crystal	case	method	remark	result
freestanding (111)-oriented Hf₀.₅Zr₀.₅O₂ thin film 6 cation layers thick, cut from the ferroelectric orthorhombic Pca2_1 phase	polar axis c, Hf and Zr in alternate planes, 1×2 cell, with 2 × (OH⁻ added on the positive face and H⁺ added on the negative face), doped with 1 Si for Hf per 91 Å² cell, dopants in the outermost cation layer at the polarization's negative face	r2SCAN on r2SCAN+rVV10 geometries	not checked against measurements; sensitive to the arrangement of H	change in E_vac(positive polar face) − E_vac(negative polar face) due to doping -0.31 eV
a free-standing (101) film of 6 cation layers cut from tetragonal (P42/nmc) ZrO2	indexed on a 3.6 × 3.6 × 5.2 Å cell, with 2 H2O taken up on each face, doped with 1 Ti for Zr per 45 Å² cell, dopants in the second cation layer	r2SCAN+rVV10	not checked against measurements; sensitive to the arrangement of H	Δ(E_vac,near − E_vac,far) on doping (faces near to and far from the dopants) 0.17 eV
isolated slab with 6 metal-atom layers built from bulk P42/nmc Hf₀.₅Zr₀.₅O₂ in the (101) orientation	indexed on a 3.6 × 3.6 × 5.2 Å cell, Hf and Zr in alternate planes, with 2 H2O taken up on each face, doped with 2 Gd for Hf and 1 O vacancy per 45 Å² cell, dopants in the middle layers	PBEsol on r2SCAN+rVV10 geometries	not checked against measurements; sensitive to the arrangement of H; its sign can depend on which middle layer the dopants took	doping-induced change in the work function difference between faces (initially higher vacuum-level face minus initially lower) 0.24 eV
a free-standing (-111) film of 6 cation layers cut from monoclinic (P21/c) Hf0.5Zr0.5O2	Hf and Zr in alternate planes, with 2 H2O taken up on each face, doped with 1 Ti for Hf per 44 Å² cell, dopants in the middle layers	PBEsol on r2SCAN+rVV10 geometries	not checked against measurements; sensitive to the arrangement of H; its sign can depend on which middle layer the dopants took	doping-induced change in the work function difference between faces (initially higher vacuum-level face minus initially lower) 0.11 eV
freestanding (111)-oriented Hf₀.₅Zr₀.₅O₂ thin film 6 cation layers thick, cut from the ferroelectric orthorhombic Pca2_1 phase	polar axis c, Hf and Zr in alternate planes, with 1 × (OH⁻ added on the positive face and H⁺ added on the negative face), doped with 2 La for Hf and 1 O vacancy per 45 Å² cell, dopants in the middle layers	LDA on r2SCAN+rVV10 geometries	not checked against measurements; the doped film is only metastable; sensitive to the arrangement of H; its sign can depend on which middle layer the dopants took	change in E_vac(positive polar face) − E_vac(negative polar face) due to doping 0.03 eV
isolated slab with 6 metal-atom layers built from bulk P42/nmc ZrO₂ in the (101) orientation	indexed on a 3.6 × 3.6 × 5.2 Å cell, with 2 H2O taken up on each face, doped with 2 Y for Zr and 1 O vacancy per 45 Å² cell, dopants in the second cation layer	r2SCAN on r2SCAN+rVV10 geometries	not checked against measurements; includes a lasting rearrangement of the host; sensitive to the arrangement of H	Δ(E_vac,near − E_vac,far) on doping (faces near to and far from the dopants) -0.76 eV
isolated slab with 6 metal-atom layers built from bulk P21/c ZrO₂ in the (-111) orientation	with 2 H2O taken up on each face, doped with 1 Ge for Zr per 44 Å² cell, dopants in the second cation layer	PBEsol on r2SCAN+rVV10 geometries	not checked against measurements; sensitive to the arrangement of H	Δ(E_vac,near − E_vac,far) on doping (faces near to and far from the dopants) 0.00 eV
a free-standing (001) film of 6 cation layers cut from polar orthorhombic (Pca21) ZrO2	polar axis c, 1×2 cell, with 2 × (OH⁻ added on the positive face and H⁺ added on the negative face), doped with 1 N for O and 1 F for O per 53 Å² cell, dopants in the outermost cation layer at the polarization's positive face	PBEsol on r2SCAN+rVV10 geometries	not checked against measurements; includes a lasting rearrangement of the host; sensitive to the arrangement of H	change in E_vac(positive polar face) − E_vac(negative polar face) due to doping -0.49 eV
freestanding (111)-oriented HfO₂ thin film 6 cation layers thick, cut from the ferroelectric orthorhombic Pca2_1 phase	polar axis c, each 1 by 2 cell of 90 Å² takes up 2 OH⁻ on the positive face and as many H⁺ on the negative, and has 1 O vacancy plus mid-film doping with 2 Al for Hf	r2SCAN+rVV10	not checked against measurements; sensitive to the arrangement of H; its sign can depend on which middle layer the dopants took	change in E_vac(positive polar face) − E_vac(negative polar face) due to doping 0.08 eV
freestanding (001)-oriented Hf₀.₅Zr₀.₅O₂ thin film 6 cation layers thick, cut from the ferroelectric orthorhombic Pca2_1 phase	P along c, Hf and Zr in alternate planes, 1×2 periodicity, 2 OH⁻ on the positive polar surface and 2 H⁺ on the negative polar surface, doping 2 Ga_Hf and 1 V_O per 53 Å², dopant sites in the central layers	PBEsol on r2SCAN+rVV10 geometries	not checked against measurements; the doped film is only metastable; includes a lasting rearrangement of the host; includes a rearrangement of a face; sensitive to the arrangement of H; its sign can depend on which middle layer the dopants took	change in E_vac(positive polar face) − E_vac(negative polar face) due to doping -1.04 eV
isolated slab with 6 metal-atom layers built from bulk P21/c ZrO₂ in the (-111) orientation	2 H₂O per face per 44 Å² cell, with 2 La substituting Zr and 1 O vacancy in the same cell, dopants in the first cation layer	PBEsol on r2SCAN+rVV10 geometries	not checked against measurements; includes a lasting rearrangement of the host; sensitive to the arrangement of H	Δ(E_vac,near − E_vac,far) on doping (faces near to and far from the dopants) -0.31 eV
freestanding (111)-oriented ZrO₂ thin film 6 cation layers thick, cut from the ferroelectric orthorhombic Pca2_1 phase	polar axis c, with 1 × (OH⁻ added on the positive face and H⁺ added on the negative face), doped with 1 Al for Zr and 1 interstitial H per 46 Å² cell, dopants in the middle layers	r2SCAN on r2SCAN+rVV10 geometries	not checked against measurements; sensitive to the arrangement of H; its sign can depend on which middle layer the dopants took	change in E_vac(positive polar face) − E_vac(negative polar face) due to doping -0.16 eV
free-standing wurtzite (P6_3mc) GaN(0001) slab with 7 cation layers	2×2 supercell, 3 OH⁻ added on the face P points toward and 3 H⁺ on the opposite face, 1 substitutional Sc_Ga per 35 Å² in the outermost cation layer of the face P points toward	r2SCAN on r2SCAN+rVV10 geometries	not checked against measurements; sensitive to the arrangement of H	change in E_vac(positive polar face) − E_vac(negative polar face) due to doping 0.18 eV
free-standing wurtzite (P6_3mc) ZnO(0001) slab with 7 cation layers	2×2 cell, with 2 × (OH⁻ added on the positive face and H⁺ added on the negative face), doped with 2 N for O and 1 O vacancy per 36 Å² cell, dopants in the outermost cation layer at the polarization's positive face	PBEsol on r2SCAN+rVV10 geometries	not checked against measurements; sensitive to the arrangement of H	change in E_vac(positive polar face) − E_vac(negative polar face) due to doping 0.48 eV
a free-standing (010) film of 6 cation layers cut from polar orthorhombic (Pca21) HfO2	polar axis c, 2×1 cell, bare, doped with 2 N for O and 1 O vacancy per 53 Å² cell, dopants in the middle layers	r2SCAN on r2SCAN+rVV10 geometries	not checked against measurements; the doped film is only metastable; includes a rearrangement of a face; its sign can depend on which middle layer the dopants took	doping-induced change in the work function difference between faces (initially higher vacuum-level face minus initially lower) -0.02 eV